compound & symmetry & functional & result \\
\hline
Sc2BiS & R3m & r2SCAN & elastic constant C$_{11}$ 96.4 GPa; elastic constant C$_{12}$ 56.5 GPa; elastic constant C$_{13}$ 70.6 GPa; elastic constant C$_{33}$ 147 GPa; elastic constant C$_{44}$ 57.7 GPa; elastic constant C$_{14}$ -3.2 GPa \\
C$_{26}$H$_{16}$N$_6$ & P$\bar{1}$ & r2SCAN+rVV10 & elastic constant C$_{44}$ 7.9 GPa; elastic constant C$_{55}$ 6.9 GPa; elastic constant C$_{66}$ 7.8 GPa; elastic constant C$_{14}$ -2.2 GPa; elastic constant C$_{15}$ 1.8 GPa; elastic constant C$_{16}$ 4.2 GPa \\
In$_3$AsTe$_3$ & Cm & r2SCAN+rVV10 & elastic constant C$_{44}$ 21.4 GPa; elastic constant C$_{55}$ 17.5 GPa; elastic constant C$_{66}$ 11.3 GPa; elastic constant C$_{15}$ -1.1 GPa; elastic constant C$_{25}$ 4.2 GPa; elastic constant C$_{35}$ -8.3 GPa \\
Sc$_3$Fe$_2$Si$_4$ & C2/m & r2SCAN & elastic constant C$_{11}$ 191 GPa; elastic constant C$_{12}$ 85.8 GPa; elastic constant C$_{13}$ 42.0 GPa; elastic constant C$_{22}$ 231 GPa; elastic constant C$_{23}$ 57.8 GPa; elastic constant C$_{33}$ 221 GPa \\
NiCrF$_6$ & R$\bar{3}$ & r2SCAN+U & elastic constant C$_{15}$ -7.9 GPa \\
EuZn$_2$P$_2$ & P$\bar{3}$m1 & r2SCAN & elastic constant C$_{11}$ 147 GPa; elastic constant C$_{12}$ 36.9 GPa; elastic constant C$_{13}$ 39.0 GPa; elastic constant C$_{33}$ 122 GPa; elastic constant C$_{44}$ 42.0 GPa; elastic constant C$_{14}$ 9.3 GPa \\
YSc$_2$InO & P4/mmm & r2SCAN & elastic constant C$_{11}$ 158 GPa; elastic constant C$_{12}$ 87.1 GPa; elastic constant C$_{13}$ 51.4 GPa; elastic constant C$_{33}$ 182 GPa; elastic constant C$_{44}$ 55.1 GPa; elastic constant C$_{66}$ 75.6 GPa \\
Fe4Ni3Si & Immm & r2SCAN & elastic constant C$_{11}$ 268 GPa; elastic constant C$_{12}$ 189 GPa; elastic constant C$_{13}$ 130 GPa; elastic constant C$_{22}$ 241 GPa; elastic constant C$_{23}$ 154 GPa; elastic constant C$_{33}$ 240 GPa \\